DFT results

1. Cr$_4$ZnGaC$_2$ (space group P$\bar{6}$m2): r2SCAN meta-GGA ρ$_{calc}$ 6.38 g cm⁻³, formation energy ΔE$_{cp}$ relative to the most competing phases 39 meV per atom, E$_{coh}$ per atom 4.22 eV/atom, electronic DOS g(E$_F$) 0.30 per eV per atom
2. BaAl$_2$Ti$_2$O$_8$ (space group P$\bar{3}$): r2SCAN meta-GGA ρ$_{calc}$ 3.24 g cm⁻³, formation energy ΔE$_{cp}$ relative to the most competing phases 59 meV per atom, E$_{coh}$ per atom 6.48 eV/atom